DFT results

Formula & Symmetry & Method & Result \\
\hline
AgO & No. 131 & r2SCAN & CIE L* 53; a* (CIELAB colour) -9; b* coordinate in CIELAB colour space -19; colour coordinate C* (CIELAB) 21 \\
Pd$_{2}$AgZn$_{5}$ & No. 139 & r2SCAN & wavelength of the reflectance dip 430 nm; minimum reflectance of the dip 40 % \\
BaMn$_{3}$(BO$_{3}$)$_{4}$ & No. 155 & r²SCAN+U & mean atoms-in-molecules (AIM) basin volume for Ba 20.7 Å³; mean atoms-in-molecules (AIM) basin volume for Mn 7.7 Å³; mean atoms-in-molecules (AIM) basin volume for B 1.6 Å³; mean atoms-in-molecules (AIM) basin volume for O 13.2 Å³ \\
LuSeAt & No. 59 & r²SCAN + spin-orbit coupling & r2SCAN-calculated gap including spin-orbit effects 1.69 eV \\
Ca3PtGe3 & C2/m & r2SCAN & imaginary part of the interband dielectric function at 3 eV 13; imaginary part of the interband dielectric function at 5 eV 7.0 \\
Ba2Pd6SiSb & R-3m & r2SCAN & CIE L* 74; a* (CIELAB colour) -3; b* coordinate in CIELAB colour space 1; colour coordinate C* (CIELAB) 3 \\
TiVSb & No. 139 & r2SCAN & EFG V$_{zz}$ (Ti) -3.50 ×10²¹ V/m²; EFG asymmetry parameter η at the Ti site 0.00; abs(C$_{Q}$) for Ti 20.9 MHz; maximum titanium nuclear quadrupole resonance (NQR) frequency 4.48 MHz; EFG V$_{zz}$ (V) -3.46 ×10²¹ V/m²; EFG asymmetry parameter η at the V site 0.15 \\
RbHoGeS3 & #11 & r²SCAN+rVV10 & energy spacing of the two uppermost valence bands 0.70 eV \\